## Co substituting for Al at the Σ7 (321)[-111] symmetric tilt grain boundary in CsCl-type NiAl, 1.09 solute atoms per nm²
DFT (PBEsol) results
remark: not checked against measurements
segregation energy from the same sort of site in bulk NiAl (negative if bound) (most stable site): -0.31 eV